Computed values

[PBE+D3(BJ)] As2Se3 (C2/m), -2% biaxial strain in the (100) plane: E_strain = 6.173 meV per atom, average in-plane stress (σ_xx + σ_yy)/2 (tensile > 0) = -2.220 GPa
[DFT-PBE] cubic perovskite CsHgF3 (Pm-3m), +1.2% biaxial strain in the (001) plane: E_strain = 1.679 meV per atom, average in-plane stress (σ_xx + σ_yy)/2 (tensile > 0) = 0.965 GPa
[DFT (LDA)] LuSi2NbO8 (I-4m2), +3% biaxial strain in the (001) plane: E_strain = 22.36 meV per atom, average in-plane stress (σ_xx + σ_yy)/2 (tensile > 0) = 10.58 GPa
[DFT (r2SCAN)] ordered Si0.125Ge0.875 (P3m1), -4.5% uniaxial strain along [0001] (remark: doubtful): E_strain = 24.84 meV per atom
[PET-MAD-S 1.6 (machine-learned potential)] CdZn3O4 (Pm), +1.5% biaxial strain in the (001) plane: E_strain = 2.740 meV per atom, average in-plane stress (σ_xx + σ_yy)/2 (tensile > 0) = 2.304 GPa
[r²SCAN+D3(BJ)] ordered InSe0.75S0.25 (R3m), -0.8% biaxial strain in the (0001) plane (remark: doubtful: it includes the strain energy of another functional's geometry): E_strain = -0.243 meV per atom
[PET-OMAD-S (machine-learned potential)] CsSnCl2Br perovskite (P4/mmm), +3% biaxial strain in the (001) plane: E_strain = 11.14 meV per atom, average in-plane stress (σ_xx + σ_yy)/2 (tensile > 0) = 1.579 GPa
[DFT-PBE] GaAlNP (Pmm2), +2% biaxial strain in the (001) plane, other dimensions held: E_strain = 9.426 meV per atom, average in-plane stress (σ_xx + σ_yy)/2 (tensile > 0) = 4.878 GPa
[DFT-PBE] zincblende InAs, +2.25% biaxial strain in the (110) plane, other dimensions held: E_strain = 9.363 meV per atom, average in-plane stress (σ_xx + σ_yy)/2 (tensile > 0) = 2.400 GPa
[PBEsol+U] ordered Cd0.5Zn0.5S0.5Se0.5 (P3m1), -1% biaxial strain in the (0001) plane: E_strain = 1.564 meV per atom, average in-plane stress (σ_xx + σ_yy)/2 (tensile > 0) = -1.027 GPa
[PET-MAD-S 1.6 (machine-learned potential)] SnPb2Ge3 (I-4m2), +0.75% biaxial strain in the (001) plane: E_strain = 0.626 meV per atom, average in-plane stress (σ_xx + σ_yy)/2 (tensile > 0) = 0.426 GPa
[MACE-MPA-0 (machine-learned potential)] ordered Ga1.5Al0.5O3 (R3), +1% biaxial strain in the (0001) plane: E_strain = 2.724 meV per atom, average in-plane stress (σ_xx + σ_yy)/2 (tensile > 0) = 4.456 GPa